HSE06+D3(BJ) run on InSbSe₄ (P2/c, No. 13) (remark: doubtful: it includes the strain energy of another functional's geometry) finished: relative energy vs. P2/m ordering = -39.88 meV per atom
hybrid DFT (HSE06) run on K₂CaTiSe₄ (P1̄, No. 2), atomic ordering with P1̄ symmetry (remark: doubtful: it includes the strain energy of another functional's geometry) finished: relative energy vs. P2/m ordering = -29.95 meV per atom
SevenNet-l3i5 (machine-learned potential) run on LiNaBi2Te4 (Cmmm) finished: relative energy vs. P2/m ordering = 85.84 meV per atom
DFT (r2SCAN) run on MgCdScN (Pm, No. 6), Pm ordering, 33% unlike pairs finished: relative energy vs. P2/m ordering = -13.90 meV per atom
DFT (PBEsol) run on SrCaPb₂Te₄ (Cmmm, No. 65) finished: relative energy vs. P2/m ordering = -27.54 meV per atom
PET-OMat-S+D3(BJ) (machine-learned potential) run on Ba₂SrCaS₄ (Cmmm, No. 65) finished: relative energy vs. P2/m ordering = 45.95 meV per atom
DFT (PBEsol) run on SrMgSn₂Se₄ (Imma, No. 74), Imma ordering, 46% unlike pairs finished: relative energy vs. P2/m ordering = 0.245 meV per atom
HISS run on Ni₂GaSnAl (P2₁/m, No. 11) (remark: doubtful: it includes the strain energy of another functional's geometry) finished: relative energy vs. P2/m ordering = 6.451 meV per atom
DFT (PBEsol) run on CaPbSn₂Te₄ (Cmmm, No. 65) finished: relative energy vs. P2/m ordering = -8.519 meV per atom
r²SCAN+D3(BJ) run on HfZr2PtSe8 (Pm) finished: relative energy vs. P2/m ordering = -4.457 meV per atom
r²SCAN+SOC run on La4PtSeS2 (Cmmm) (remark: doubtful: it includes the strain energy of another functional's geometry) finished: relative energy vs. P2/m ordering = -8.612 meV per atom
GAM run on MgPbSn₂Te₄ (Imma, No. 74), Imma ordering, 62% unlike pairs finished: relative energy vs. P2/m ordering = 1.003 meV per atom